Calculated properties

HfNbSe2Te2 (space group C2/m, monoclinic), biaxially strained by +1% in the (100) plane by SOGGA11 → DOS within ~0.2 eV of EF 0.503 states/eV per atom
RePd6Au2 (space group C2/m) by GGA-PBEsol → DOS within ~0.2 eV of EF 1.137 states/eV per atom
AlLaZn3 (space group I4mm, tetragonal), under uniaxial strain of +0.8% in the [110] direction by HSE06 hybrid DFT → DOS within ~0.2 eV of EF 0.318 states/eV per atom
Co3Ni7 (space group C2/m) by GGA-PBEsol → DOS within ~0.2 eV of EF 1.274 states/eV per atom, electron spin polarization in an energy window around EF -75.76 %, max. atomic spin moment ms 1.714 μ_B
Mo2S3Se3Ta (space group Cm, monoclinic) by DFT-LDA → DOS within ~0.2 eV of EF 0.332 states/eV per atom
CuGaPd2 (space group P4/mmm, tetragonal) by PBEsol+SOC → DOS within ~0.2 eV of EF 0.190 states/eV per atom, average Fermi velocity 6.134 10⁵ m/s
CoGa2MgRh4 (space group P4/mmm, tetragonal), +2.4% shear, axes [001] and [110] by r2SCAN meta-GGA → DOS within ~0.2 eV of EF 0.269 states/eV per atom, electron spin polarization in an energy window around EF -20.91 %, max. atomic spin moment ms 2.294 μ_B, tangential stress 2.657 GPa
MnCu4Al5 (space group P4/mmm) by r2SCAN meta-GGA → DOS within ~0.2 eV of EF 0.260 states/eV per atom, electron spin polarization in an energy window around EF -8.41 %, max. atomic spin moment ms 2.635 μ_B
In3Rh4Sc (space group R-3m, rhombohedral) by r2SCAN meta-GGA (remark: doubtful: the average over energy may be far from the value at the Fermi level itself, and can even change the other way) → DOS within ~0.2 eV of EF 0.485 states/eV per atom
CoOSc2 (space group R-3m, rhombohedral), under uniaxial strain of -1% in the [0001] direction by SOGGA → DOS within ~0.2 eV of EF 0.663 states/eV per atom, average Fermi velocity 3.231 10⁵ m/s, strain-induced change in total energy 0.791 meV/atom, applied uniaxial stress (σ > 0 for tension) -2.105 GPa
Co4FeNi5 (space group P4/mmm, tetragonal), using the Mn5FeCo4 cell parameters by rev-vdW-DF2+SOC → DOS within ~0.2 eV of EF 1.747 states/eV per atom, max. atomic spin moment ms 2.728 μ_B, maximum on-site orbital magnetic moment (absolute value) 0.114 μ_B
Ag2Cu7 (space group P-31m, trigonal), +3% shear, axes [0001] and [1-100] by WC (remark: doubtful) → DOS within ~0.2 eV of EF 0.261 states/eV per atom
CaCuFeGe2 (space group I-4m2, tetragonal) by MN15-L (remark: not the ground state) → DOS within ~0.2 eV of EF 0.421 states/eV per atom, electron spin polarization in an energy window around EF -30.53 %, max. atomic spin moment ms 3.090 μ_B
AlCu2Fe (space group Fm-3m, cubic) by GGA-PBEsol (remark: not the ground state) → DOS within ~0.2 eV of EF 1.135 states/eV per atom, average Fermi velocity 2.462 10⁵ m/s, electron spin polarization in an energy window around EF -72.99 %, max. atomic spin moment ms 2.482 μ_B
GeRu3 (space group Fm-3m, cubic), using the Co3Ge cell parameters by r2SCAN+rVV10 → DOS within ~0.2 eV of EF 1.175 states/eV per atom, average Fermi velocity 2.410 10⁵ m/s
CdPbTe2 (space group Amm2, orthorhombic) by DFT-LDA → DOS within ~0.2 eV of EF 0.233 states/eV per atom